{"formula": "rhombohedral Sr2AuN", "sg": "#166", "xc": "r2SCAN+SOC", "remark": "doubtful", "hole effective mass (harmonic mean over directions) [m_0]": 1.408}
{"formula": "monoclinic Ba4GeBr4", "sg": "#12", "xc": "r²SCAN", "remark": "doubtful", "hole effective mass (harmonic mean over directions) [m_0]": 0.948}